PbSi4C5 [R3m], B substituting for C (site 3 of 5), 1 in 15 | revTPSS (remark: doubtful) | net magnetic moment of the simulation cell (spin only): 0.026 μB | largest local magnetic moment (spin contribution): 0.005 μB